We ran r2SCAN with a full core hole on an O atom (neighbours Ga at 1.85 Å (which has 4 O), Ga at 1.99 Å (5 O), In at 2.23 Å (6 O), In at 2.47 Å (5 O); 3.33 Å from the defect) at an O vacancy (charge +2; the missing O was bonded to 2 Ga and 1 Zn; nearest metals Zn at 2.3 Å, Ga at 2.5 Å, Ga at 2.7 Å, In at 3.3 Å and Ga at 3.8 Å) in reduced-density amorphous InGaZnO$_4$ (ρ = 5.24 g cm⁻³) (spectral broadening 1 eV, measured ZnO peak used as the energy calibration standard) (remark: not checked against measurements; a learned potential made the glass; includes a lasting rearrangement of the glass) and found that its oxygen K-edge photoabsorption cross section at peak 1 of 4 is 0.96 Mb, its cross section at the 2nd of 4 maxima in the O K-edge NEXAFS is 0.86 Mb, its oxygen K-edge X-ray absorption cross section at peak 3 of 4 is 0.70 Mb and its O K-edge absorption cross section at the 4th of 4 peaks is 0.72 Mb.
When the metal atom (of those within 4 Å) whose 1s level changes most at an O vacancy (charge +2) in amorphous In-Ga oxide (In:Ga = 2:1) is calculated with LAK on r2SCAN geometries (remark: such values missed their lab check; a learned potential made the glass; some sites aren't minima in HSE06; some sites include a lasting rearrangement of the glass), the mean abs(C_Q) of ⁷¹Ga for 14 sites with Ga as that atom is 21.7 MHz, the lowest absolute value of e²qQ/h (C_Q) for ⁷¹Ga among 14 such sites occupied by gallium is 9.1 MHz, the ⁷¹Ga QCC magnitude (C_Q), max. of 14 sites where the metal is Ga is 33.1 MHz and the SD (1σ) of absolute ⁷¹Ga C_Q values (14 Ga sites) is 7.3 MHz.
We ran LAK on r2SCAN geometries on an O atom (bonded to 3 In; 3.07 Å from the defect) at an O vacancy holding one H (charge -1; as H on metal; the missing O was bonded to 3 In; nearest metals In at 1.8 Å, In at 2.1 Å, In at 2.7 Å, In at 3.5 Å and In at 3.6 Å) in In-Zn-O in the amorphous phase (In:Zn at. ratio 2:1) (remark: such values missed their lab check; a learned potential made the glass; it may ionize in a larger cell; metals trap two of the electrons, and in HSE06 such forms are almost never as stable as charge +1) and found that its ¹⁷O NMR quadrupolar coupling parameter C_Q is 4.83 MHz.
When the removal of one surface atom as SiF4(g) on Si(111), with one OH on each top Si atom, after replacing 7.8 OH per nm² by F (1.15 nm² cell) is calculated with RPBE//r2SCAN+rVV10 (remark: not checked against measurements; an upper bound), the energy cost of removal at the easiest site found, with any ligands abstracted from the surface is 3.88 eV.
When the point defect Ag$_\text{Zn}$ in orthorhombic MgO$_2$Zn (Pmc2$_1$) (atomically ordered alloy) is calculated with DFT (r2SCAN), the d$_{min}$(Ag–O), q = +1 is 2.12 angstrom, the Ag displacement from the ideal lattice site, charge state +1 is 0.12 angstrom, the d$_{min}$(Ag–O), q = 0 is 2.16 angstrom, the Ag displacement from the ideal lattice site, charge state 0 is 0.09 angstrom, the d$_{min}$(Ag–O), q = -1 is 2.28 angstrom and the Ag displacement from the ideal lattice site, charge state -1 is 0.03 angstrom.
When the reaction Si$_2$Cl$_6$* → SiCl$_2$SiCl$_3$* + Cl* on Si-terminated NbSi$_2$(10-12) precovered with 3.3 N(CH$_3$)$_2$ per nm² (1.53 nm² of surface per periodic cell) is calculated with rev-vdW-DF2 (remark: this method missed its lab check on clean surfaces' barriers; the layer rearranges into a higher form than its reference, and a lower one may exist; the search may have missed a lower arrangement of the layer; getting through the layer probably has a higher barrier), the TS energy vs. gas-phase reactant is -0.54 eV.
When the reaction Co(s) + Al(CH3)3(g) → CoAl(s) + 3/4 C(s) + 9/4 CH4(g) is calculated with rev-vdW-DF2 (remark: this method missed its lab check, putting depositions too far uphill), the reaction energy (electronic) is -2.48 eV, the Gibbs free energy change at 200 °C for gaseous reactants and products each at 1 bar is -2.77 eV, the Gibbs free energy change at 300 °C for gaseous reactants and products each at 1 bar is -2.83 eV and the Gibbs free energy change at 400 °C for gaseous reactants and products each at 1 bar is -2.89 eV.
When W on Ti's site in rutile TiO2 (P42/mnm) (charge 0, spin 1, about Cs symmetry, nucleus: Ti with 6 O at 1.93 to 2.00 Å, 3.56 Å from the atom with the most spin) is calculated with DD-PBE0 on HSE06 geometries (remark: hardly checked against measurements for such a metal; much of the isotropic part may be the PAW potential's error; the orbital term is left out, and may be large), the isotropic part of the ⁴⁷Ti hyperfine tensor is -5.91 MHz.
When O-vacancy defect near the interface between SiO$_2$ and Si(001) (0.1 Å into the Si from interface 1, total charge +1, reaction: Si-H-Si → Si-Si + H on a nearby anion) is calculated with HISS (remark: one path at one site in one model; more than one step, with one saddle converged; not checked against measurements), the forward barrier height is 1.61 eV.
When the Cu$_\text{i}$–Zr$_\text{Si}$ pair in low quartz (silicon dioxide) (charge +2, spin 1/2, about C1 symmetry, nucleus: Si with 4 O at 1.59 to 1.66 Å, 2.82 Å from the atom with the most spin) is calculated with PBEsol on HSE06 geometries, the site spin magnetisation (Voronoi-cell integration) is 0.001 electrons.
We ran BEEF-vdW on rev-vdW-DF2 geometries on an ordered monolayer of the carboxylic acid C8H8O2 (R-COOH → RCOO* + ½ H2, R = benzyl) on clean Al(111) (remark: not checked against measurements; a thicker slab binds a little more weakly; a small difference, which magnifies errors) and found that its energy change per molecule added on taking the packing density from 3.63 to 4.15 per nm² (negative if energy is released) is 0.1 eV and its energy change per molecule added on taking the packing density from 4.15 to 4.84 per nm² (negative if energy is released) is -1.3 eV.
We ran HSE06 ΔSCF on r2SCAN+rVV10 geometries on an N atom (in C8H24N4Ta; bonded to 2 C and Ta; N-C 1.45 to 1.46 Å, N-Ta 1.96 Å; one of 2 alike) of the adsorbed product of the step Ta(NMe2)5 → Ta(NMe2)4* + NMe2* on clean Ge(100)-p(2×2) surface with asymmetric dimers (adsorbed at an areal density of 0.78/nm²) (remark: not checked against measurements; the product may have lower forms) and found that its N 1s BE shift, ref. N bonded to 2 C and Ta in gaseous Ta(NMe2)5, averaged over 5 such atoms is 0.41 eV.